With r2SCAN, we obtain for In2W3O12 in Pbcn, #60 a formation energy of a surface O vacancy of 4.32 eV. Calculations on GdMnO4 in I41/amd, #141 with r2SCAN yield a formation energy of a surface O vacancy of 2.46 eV. With r2SCAN+U, we obtain for Ba3VO5 in P4/ncc, #130 a formation energy of a surface O vacancy of 4.24 eV. With r2SCAN, we obtain for weberite-type Y3TaO7 in C2221, #20 a formation energy of a surface O vacancy of 5.62 eV. With r2SCAN, we obtain for Li2ZrTeO6 in R3, #146 a formation energy of a surface O vacancy of 0.90 eV. Calculations on beta-Mn2V2O7 in C2/m, #12 with r2SCAN+U yield a formation energy of a surface O vacancy of 4.54 eV.